First-principles data

HSE gives the Zr self-interstitial in baddeleyite (zirconium dioxide) (charge +1, spin 1/2, about C1 symmetry, nucleus: Zr with 7 O at 2.13 to 2.29 Å and 1 Zr at 2.76 Å, 2.76 Å from the atom with the most spin) (remark: hardly checked against measurements for such a metal; much of the isotropic part may be the PAW potential's error; the isotropic part is numerically unsure by about 3 MHz; the orbital term is left out, and may be large; the isotropic part lacks core polarization) a ⁹¹Zr isotropic hyperfine coupling constant of -13.8 MHz.

HSE gives Si incorporated on the Hf sublattice in ordered Hf0.5Zr0.5O2 (Pc) (polar orthorhombic phase, Hf and Zr in alternate (001) planes, charge -1, spin 1/2, about C1 symmetry, nucleus: Zr with 7 O at 2.09 to 2.29 Å, 3.34 Å from the atom with the most spin) (remark: the isotropic part is numerically unsure by about 3 MHz; the isotropic part lacks core polarization) a ⁹¹Zr isotropic hyperfine coupling constant of -6.37 MHz.

PBEsol on HSE06 geometries gives Zr incorporated on the Hf sublattice in monoclinic hafnia (charge -1, spin 1/2, about C1 symmetry, nucleus: Zr with 7 O at 2.11 to 2.30 Å, part of the defect and with the most spin) (remark: hardly checked against measurements for such a metal; much of the isotropic part may be the PAW potential's error; the isotropic part is numerically unsure by about 3 MHz; the orbital term is left out, and may be large; the isotropic part lacks core polarization) a ⁹¹Zr isotropic hyperfine coupling constant of 48.1 MHz.

PBEsol on HSE06 geometries gives interstitial Zr in diamond cubic silicon (Fd-3m) (charge 0, spin 1, about C3v symmetry, nucleus: Zr with 10 Si at 2.48 to 2.83 Å, part of the defect and with the most spin) (remark: hardly checked against measurements for such a metal; the ground state is unsure; not fully relaxed; much of the isotropic part may be the PAW potential's error; the isotropic part is numerically unsure by about 3 MHz; the orbital term is left out, and may be large; the isotropic part lacks core polarization) a ⁹¹Zr isotropic hyperfine coupling constant of 13.6 MHz.